Simulation summary

| compound | space group | system | theory | remark | result |
|---|---|---|---|---|---|
| NbNiSi | No. 216 | - | DFT-PBEsol | - | N(E) within ~0.2 eV of EF 0.919 states/eV per atom; average Fermi velocity 3.162 10⁵ m/s |
| Hf2TaNbC4 | C2/m | (010) surface, 4.8 Å film | AM05 | - | N(E) within ~0.2 eV of EF 0.552 states/eV per atom |
| C16 Al2Cu(100) surface | - | 9.1 Å thick film | DFT-PBEsol | doubtful | N(E) within ~0.2 eV of EF 0.389 states/eV per atom |
| GeSiTi | No. 43 | - | MS2 | - | N(E) within ~0.2 eV of EF 0.345 states/eV per atom |
| TaW | - | slab model of the (010) surface, approximately 9 Å thick, {110} in cubic notation, with titanium replacing the outermost tantalum | PW91 | - | N(E) within ~0.2 eV of EF 1.268 states/eV per atom |
| CGeSi2(11-20) surface | No. 156 | 5.2 Å thick film | DFT-PBEsol | - | N(E) within ~0.2 eV of EF 0.440 states/eV per atom |
| LaNiSi2(001) surface | No. 63 | 8.2 Å thick film | DFT (LDA) | - | N(E) within ~0.2 eV of EF 0.635 states/eV per atom |
| AlCoFe2(110) surface | No. 123 | 5.7 Å thick film | DFT-PBEsol | - | N(E) within ~0.2 eV of EF 1.086 states/eV per atom; spin polarization ratio near the Fermi energy -59.99 %; maximum spin magnetic moment on a single atom 2.468 μ_B |